{"formula": "wurtzite AlAs(101̄0) surface", "case": "thickness t = 10.5 Å", "xc": "PBE", "CBM depth below vacuum [eV]": 3.77, "measured": "AlAs (zincblende, F-43m): electron affinity = 3.5 eV (298 K)"}
{"formula": "ordered Sn₀.₂₅Ge₀.₇₅Te(010) surface", "sg": "Cm", "case": "thickness t = 4.2 Å", "xc": "PBEsol", "CBM depth below vacuum [eV]": 4.02}
{"formula": "Si₃N₄", "case": "(0001) surface slab, about 7 Å thick, with arsenic in place of the outermost nitrogen", "xc": "LDA", "CBM depth below vacuum [eV]": 4.34}
{"formula": "YSc₂In₂N₅ (yttrium scandium indium nitride)", "sg": "Imm2", "case": "(010)-oriented surface, thickness t = 6.9 Å", "xc": "r²SCAN", "CBM depth below vacuum [eV]": 2.79}
{"formula": "pyrite-type MgTe₂(111) surface", "case": "thickness t = 12.3 Å", "xc": "revPBE+D3(BJ)", "CBM depth below vacuum [eV]": 4.76}
{"formula": "MgCdSSe(112̄0) surface", "sg": "P3m1", "case": "thickness t = 12.5 Å", "xc": "PBEsol", "CBM depth below vacuum [eV]": 4.07}
{"formula": "ordered InP₀.₈As₀.₂(100) surface", "sg": "Imm2", "case": "thickness t = 6.4 Å", "xc": "PBE", "CBM depth below vacuum [eV]": 4.48}
{"formula": "SnGeSb₄Te₈", "sg": "C2/m", "case": "nanosheet, 1 ML", "xc": "LDA", "CBM depth below vacuum [eV]": 4.42}
{"formula": "MgTe (magnesium telluride)", "sg": "Fm3̄m", "case": "(110)-oriented surface, thickness t = 8.4 Å", "xc": "PBEsol", "CBM depth below vacuum [eV]": 3.96}
{"formula": "2H-SnS2", "sg": "P-3m1", "case": "sheet, 2 layers", "xc": "PBE0@PBE", "CBM depth below vacuum [eV]": 4.64, "measured": "SnS2 (P-3m1): electron affinity = 4.16 eV (single crystal, 300 K, slight surface contamination, possible band bending, XPS and IPES)"}
{"formula": "NaMgAs", "sg": "P4/nmm", "case": "(001) surface, 14.2 Å film", "xc": "PBEsol", "CBM depth below vacuum [eV]": 1.97}
{"formula": "anticotunnite Na₂S(001) surface", "case": "thickness t = 8.3 Å", "xc": "PBE+D4", "CBM depth below vacuum [eV]": 1.89}